1. TiSi₂ contact on Cd₂SeTe(110): r2SCAN with HSE06 band edges (remark: this method failed a lab check: a barrier's change between two contacts on one III–V crystal; this method failed a lab check: a barrier's change between two nitrides or other such compounds on Si or Ge) Schottky barrier height for electrons -0.244 eV, Schottky barrier height for holes 1.34 eV
2. InGaO₃(0001) contacted by TaS₂(0001): r2SCAN+rVV10 with HSE06 band edges (remark: this method failed a lab check: a barrier's change between two metals on one substrate) Schottky barrier height for electrons 1.58 eV, Schottky barrier height for holes 1.72 eV
3. cubic ZnS(100) contacted by Cu(100): r2SCAN+rVV10 with HSE06 band edges (remark: this method failed a lab check: a barrier's change between two metals on one substrate) Schottky barrier height for electrons 1.95 eV, Schottky barrier height for holes 1.46 eV; vs measured: Cu on ZnS: Schottky barrier for electrons 1.75 eV (298 K, vacuum-cleaved surface, photoresponse)
4. Pm-3n W(100) on P-1 HfZrO4(001) [baddeleyite (001)]: r2SCAN+rVV10 with HSE06 band edges (remark: this method failed a lab check: a barrier's change between two metals on one substrate) Schottky barrier height for electrons 1.49 eV, Schottky barrier height for holes 3.88 eV